pristine Cu(111), surface Cu atom (bonded to H and 9 Cu, and to Si of the adsorbate; 0.1 Å above the adsorbate-free surface's top heavy atom; one of 2 alike) beside the adsorbed product of the step SiH4 → SiH3* + H*, θ = 1.14 nm⁻²; r²SCAN on r²SCAN+rVV10 geometries (remark: the product may have lower forms); Bader effective charge of copper in the ground state 0.08 e; Bader charge of Cu with the core hole (hole charge included) 0.59 e; range of initial-state Cu 2p3/2 core-level shifts among like atoms (max − min) 0.10 eV
Cu interstitial in a-Si4O5N2, charge state +1, ground-state site in each structural model, averaged over models; DFT-r2SCAN (remark: a learned potential made the glass); net Bader charge of Cu 0.61 e; net magnetic moment (spin) 0 μB
substitutional copper on an tungsten site in a-Ru46W28N26, site average; DFT-r2SCAN (remark: a learned potential made the glass); net Bader charge of Cu 0.33 e; atoms-in-molecules (AIM) volume of Cu 11.1 Å³; local magnetic moment of Cu 0.0 μB; distance between Cu and the closest atom 2.02 Å
substitutional copper on an tungsten site in a-W36Si14N50, site average; DFT-r2SCAN (remark: a learned potential made the glass); net Bader charge of Cu 0.34 e; atoms-in-molecules (AIM) volume of Cu 12.2 Å³; local magnetic moment of Cu 0.0 μB; distance between Cu and the closest atom 2.02 Å
Cu interstitial in a-TaN, seeded in the largest open-volume sites and relaxed, site-averaged; DFT-r2SCAN (remark: a learned potential made the glass); QTAIM charge of Cu at the equilibrium position 0.24 e; VB(Cu), relaxed site 12.4 Å³; on-site magnetic moment of copper in its relaxed configuration 0.0 μB; relaxed NN distance around Cu 1.95 Å
single Cu atom on suspended single-layer 1H-MoS2 with one V_S in the top face, as adsorbed, incident from above; r²SCAN+rVV10; net Bader charge of Cu 0.11 e; atomic moment of copper by Hirshfeld analysis 0.11 μB; net magnetic moment (spin) 1 μB; minimum Cu–Mo separation 2.59 Å
monoclinic HfO2, Cu at an interstitial site, charge +3, atom: Cu with 4 O at 1.83 Å and 2 Hf at 2.58 Å, part of the defect; DFT-r2SCAN; ground-state partial charge on copper from Bader analysis 1.13 e
Cu_i in a-SiOCN:H (11% H), charge q = 0, average of all cells; DFT-r2SCAN (remark: the glass is a bond-switching model); atoms-in-molecules charge of Cu in the pre-migration state 0.26 e; net spin moment at the initial site of the migration path 1 μB; NN distance of Cu (initial state, IS, of the migration path) 1.96 Å; initial-state strain energy of the glass matrix for migration 2.35 eV